Calculated properties

formula	symmetry	system	method	remark	work function φ [eV]
TiVSi2 (100)	Immm, no. 71	5.1 Å thick film	GGA-PBE	-	4.1
BiSbSe3	-	neutral Bi vacancy in a sheet, 35-atom cell	r²SCAN	doubtful	5.8